compound; symmetry; functional; calculated bandgap energy [eV]
Zr₃Pd₄SbPAs₂; Fmm2; AM05; 0.4
CrMoB; P4/nbm; HISS; 0.0